Simulation summary

We ran WC on spinel MgCo$_{2}$O$_{4}$ (initial structure: Fd-3m) (remark: doubtful: it includes the strain energy of another functional's geometry) and found that its relative total energy (Pmmn phase taken as zero) is -47.86 meV per atom.
When ordered Hf$_{0.5}$Zr$_{0.5}$O$_{2}$ (I4$_{1}$/a) is calculated with PBE (remark: doubtful: it includes the strain energy of another functional's geometry), the relative total energy (Pmmn phase taken as zero) is -0.87 meV per atom.
When V$_{2}$O$_{5}$ (P$\bar{1}$) is calculated with LDA+U (remark: doubtful: it includes the strain energy of another functional's geometry), the relative total energy (Pmmn phase taken as zero) is 41.96 meV per atom.
We ran LAK on Ni3Sb (P63/mmc) (remark: doubtful: it includes the strain energy of another functional's geometry) and found that its relative total energy (Pmmn phase taken as zero) is 18.63 meV per atom.
We ran PET-OMAD-S (machine-learned potential) on Ag$_{3}$Sb (P$\bar{6}$m2) and found that its relative total energy (Pmmn phase taken as zero) is 131.7 meV per atom.
When ordered HgS$_{0.5}$Te$_{0.5}$ (P4/mmm) is calculated with MACE-MPA-0 (machine-learned potential), the relative total energy (Pmmn phase taken as zero) is 42.14 meV per atom.
We ran PBE on Ta2O5 (I4/mmm) and found that its relative total energy (Pmmn phase taken as zero) is 112.2 meV per atom.
When Ni$_{3}$Fe (Fm$\bar{3}$m) is calculated with r²SCAN+rVV10 (remark: doubtful: it includes the strain energy of another functional's geometry), the relative total energy (Pmmn phase taken as zero) is 110.0 meV per atom.
When ordered Mg$_{0.5}$Zn$_{0.5}$O (R$\bar{3}$m) is calculated with PBE, the relative total energy (Pmmn phase taken as zero) is 2.24 meV per atom.
When Nb$_{2}$O$_{5}$ (I4/mmm) is calculated with PBEsol, the relative total energy (Pmmn phase taken as zero) is 134.2 meV per atom.
When CoSi (Pnma) is calculated with RPBE (remark: doubtful: it includes the strain energy of another functional's geometry), the relative total energy (Pmmn phase taken as zero) is -98.58 meV per atom.